Computed values

Task: estimate the PBEsol+D3(BJ) result for rock-salt ZnO in Fm-3m.
Answer: highest zone-centre vibration of the computed cell 474.5 cm⁻¹

Task: estimate the PBE+D3 result for CaMgF<sub>4</sub> in No. 123 (remark: doubtful).
Answer: highest zone-centre vibration of the computed cell 618.2 cm⁻¹

Q: What does PET-OMat-S+D3(BJ) (machine-learned potential) give for Zr<sub>3</sub>Si<sub>3</sub>N<sub>8</sub> in No. 5?
A: The highest zone-centre vibration of the computed cell is 920.6 cm⁻¹.

Q: What does SevenNet-0+D3(BJ) (machine-learned potential) give for ZrTi<sub>3</sub>S<sub>7</sub>O in No. 8?
A: The highest zone-centre vibration of the computed cell is 705.4 cm⁻¹.

Q: What does r²SCAN+rVV10 give for Si<sub>2</sub>SnGe in No. 157?
A: The highest zone-centre vibration of the computed cell is 457.8 cm⁻¹ and the energy of mixing from SiGe and SiSn in the P-6m2 structure is 12.80 meV/atom.

Q: What does PET-OMat-S (machine-learned potential) give for Pt2SiGe in Pmc21?
A: The highest zone-centre vibration of the computed cell is 369.1 cm⁻¹ and the energy of mixing from PtSi and PtGe in the Pnma structure is 18.41 meV/atom.

Q: What does r²SCAN+D3(BJ) give for HfSnS<sub>4</sub> in No. 10?
A: The highest zone-centre vibration of the computed cell is 339.2 cm⁻¹ and the energy of mixing from HfS2 and SnS2 in the P-3m1 structure is 59.96 meV/atom.

Q: What does r2SCAN give for RuSe2 in Pa-3?
A: The highest zone-centre vibration of the computed cell is 276.3 cm⁻¹.